Computed values

Task: estimate the PBEsol result for Mn substituting for Ru in RuAl2 in Fddd (25% Mn) (remark: doubtful: the moment doesn't fit the electron count, so bands are partly filled on this k-mesh).
Answer: net μ<sub>spin</sub> per cell 0.826 μB and maximum local spin moment 0.910 μB

Task: estimate the HSE06 result for a neutral oxygen interstitial defect in Cd<sub>3</sub>S<sub>2</sub>Se in No. 71 (30-atom cell).
Answer: calculated widest band gap in the vicinity of the Fermi level 1.342 eV and calculated energy gap between occupied and unoccupied states 1.342 eV

Task: estimate the HSE06 result for sulfur replacing oxygen in La<sub>4</sub>O in No. 166 (1 in 7) (remark: doubtful: it includes the strain energy of another functional's geometry).
Answer: substitution energy 1.17 eV

Task: estimate the r2SCAN result for the (110) face of Bi<sub>2</sub>Ni<sub>3</sub>Te<sub>2</sub> in No. 12 (11.3 Å film).
Answer: E<sub>surf</sub> 0.53 J/m2